DFT results

A substitutional N impurity at the O site in rutile SnO₂ (No. 136) (charge +1, spin 1, about Cs symmetry, nucleus: Sn with 5 O at 1.99 to 2.06 Å and 1 N at 2.43 Å, 2.43 Å from the atom with the most spin) was studied in HSE06 (remark: this charge is never the stable one; the isotropic part lacks core polarization), where its isotropic ¹¹⁹Sn hyperfine coupling constant A_iso equals 296 MHz and its anisotropic part (A∥ − a)/2 of the ¹¹⁹Sn hyperfine interaction equals -6.99 MHz.